Simulation summary

| Formula | Symmetry | Case | Theory | Remark | Result |
|---|---|---|---|---|---|
| Zr3CoSi3 | C2/m | - | r2SCAN+SOC | - | density of states within about 0.4 eV of the Fermi level 0.510 states/eV per atom |
| NiBi2 | Pa-3 | - | HISS | - | theoretical band gap 0.0 eV |
| triclinic Ti2Co3NiSi3Ge | P1 | - | PET-OMat-S (machine-learned potential) | - | bulk modulus 166 GPa |
| cubic Zr4N | Pm-3m | - | AM05 | - | density of states within about 0.4 eV of the Fermi level 0.872 states/eV per atom |
| Hf6Zr2CN7 | Pmmm | neutral Hf vacancy (site 1 of 4), 32-atom cell | r2SCAN meta-GGA | - | density of states within about 0.4 eV of the Fermi level 0.241 states/eV per atom |
| orthorhombic Sr4Pd8BiSb3 | Fmm2 | - | PET-OMat-S (machine-learned potential) | - | shear modulus (Hill average) 17.14 GPa; Young's modulus (Hill average) 45.61 GPa; highest zone-centre vibration of the computed cell 183.7 cm⁻¹; energy of mixing from SrPd2Bi and SrPd2Sb in the Pmmn structure 0.372 meV/atom; Poisson's ratio (Hill average) 0.331; longitudinal speed of sound in a polycrystal 2.993 km/s |
| cubic Nb3Ru | Pm-3n | neutral interstitial C (C_i), 32-atom host supercell | DFT (PBEsol) | - | density of states within about 0.4 eV of the Fermi level 0.762 states/eV per atom |
| monoclinic CaMg5Se6 | C2/m | neutral vacant Mg site (VMg) (site 3 of 3), 36-atom supercell, referenced to the pure elements | BEEF-vdW | doubtful: it includes the strain energy of another functional's geometry | defect formation energy 4.3 eV |